| compound | space group | functional | remark | result |
|---|---|---|---|---|
| Mg3Cu3S4Te2 | P3m1 | MS0 | - | E_f -0.53 eV per atom |
| Cu2ZnGeTe2S2 | Fmm2 | DFT-r2SCAN | - | mean S–neighbor distance (4 nearest neighbors) 2.338 angstrom |
| AgIn2AsTe2 | I-4m2 | HSE12s | - | calculated smallest direct gap 0.576 eV; harmonic mean of the directional hole effective masses 0.144 m_0 |
| LiCuTe | F-43m | DFT-PBEsol | doubtful | direction-averaged optical dielectric constant 9.613; directionally averaged long-wavelength refractive index 3.100 |